DFT results

Task: estimate the DFT (PBEsol) result for rhombohedral CsReF6 (space group No. 148).
Answer: formation energy per atom -2.41 eV/atom

Task: estimate the r2SCAN meta-GGA result for tetragonal Nb8Ru (space group No. 139).
Answer: formation energy per atom -0.13 eV/atom

Task: estimate the HSE06 hybrid DFT result for trigonal Sc3As2S (space group No. 164) (remark: doubtful: it includes the strain energy of another functional's geometry).
Answer: formation energy per atom -1.77 eV/atom

Q: What does HSE06 hybrid DFT give for orthorhombic Zr3Co3Zn2Hg (space group No. 40) (ordered Pm structure with 67% unlike-atom pairs) (remark: doubtful: it includes the strain energy of another functional's geometry)?
A: The formation energy per atom is -0.25 eV/atom.

Q: What does OFR2 give for hexagonal La5Zn3 (space group No. 193) (remark: doubtful: it includes the strain energy of another functional's geometry)?
A: The formation energy per atom is -0.18 eV/atom.

Task: estimate the WC result for tetragonal HgWO4 (space group No. 88) (remark: doubtful: it includes the strain energy of another functional's geometry).
Answer: formation energy per atom -1.66 eV/atom
As measured, HgWO4 (C2/c) has a formation enthalpy of -937 kJ/mol (298 K).

Task: estimate the DFT (PBEsol) result for tetragonal BaSnCl4 (space group No. 123).
Answer: formation energy per atom -1.82 eV/atom

Q: What does MS-PBEl give for hexagonal Sc3RuIr2Ga3 (space group No. 189) (remark: doubtful: it includes the strain energy of another functional's geometry)?
A: The formation energy per atom is -0.78 eV/atom.

Task: estimate the DFT (PBEsol) result for TiSiO4 (space group I-4m2).
Answer: formation energy per atom -2.85 eV/atom

Q: What does PBEsol+D3(BJ) give for tetragonal BeCdSiO4 (space group No. 82) (remark: doubtful: it includes the strain energy of another functional's geometry)?
A: The formation energy per atom is -2.38 eV/atom.

Task: estimate the RPA@r²SCAN result for hexagonal NbSe (space group No. 187).
Answer: formation energy per atom -0.71 eV/atom

Q: What does DFT-LDA give for rhombohedral SnZn4SSe4 (space group No. 160) (remark: doubtful: it includes the strain energy of another functional's geometry)?
A: The formation energy per atom is -0.44 eV/atom.

Task: estimate the RPA@r²SCAN result for tetragonal Sr2AlTaO6 (space group No. 123) (initial space group P4/mmm, form 2).
Answer: formation energy per atom -3.33 eV/atom

Q: What does DFT (PBEsol) give for rhombohedral NiPtF6 (space group No. 148)?
A: The formation energy per atom is -1.48 eV/atom.

Q: What does rev-vdW-DF2 give for trigonal TiPt4S3Se7 (space group No. 156)?
A: The formation energy per atom is -0.55 eV/atom.

Task: estimate the RPA@r²SCAN result for orthorhombic Ga2BPAs2 (space group No. 44).
Answer: formation energy per atom -0.25 eV/atom

Q: What does r2SCAN meta-GGA give for cubic Ca2ScSbO6 (space group No. 225)?
A: The formation energy per atom is -2.89 eV/atom.

Q: What does SCAN give for triclinic BaAg2SiS3Se (space group No. 1) (remark: doubtful: it includes the strain energy of another functional's geometry)?
A: The formation energy per atom is -1.03 eV/atom.

Task: estimate the DFT (PBEsol) result for rhombohedral SrCdSSe (space group No. 160).
Answer: formation energy per atom -1.27 eV/atom

Q: What does DFT (PBEsol) give for tetragonal Pt4Ni4Ga (space group No. 139)?
A: The formation energy per atom is -0.24 eV/atom.

Task: estimate the DFT (PBEsol) result for D022 VNi3.
Answer: formation energy per atom -0.26 eV/atom

Q: What does DFT-LDA give for tetragonal Na2TlCl5 (space group No. 107)?
A: The formation energy per atom is -1.39 eV/atom.

Q: What does HSE06 hybrid DFT give for tetragonal ZrPd5Zn (space group No. 123)?
A: The formation energy per atom is -0.75 eV/atom.

Task: estimate the r2SCAN meta-GGA result for cubic Li6PO5I (space group No. 216).
Answer: formation energy per atom -2.32 eV/atom